r2SCAN meta-GGA run on IrRhCrW [Pmmm, no. 47] finished: density of states at the Fermi energy including spin-orbit interaction = 0.47 per eV per atom, cohesive energy Ec including the spin-orbit interaction = 5.85 eV/atom
r2SCAN+rVV10 run on BaMnSb2 [I4/mmm] finished: density of states at the Fermi energy including spin-orbit interaction = 0.11 per eV per atom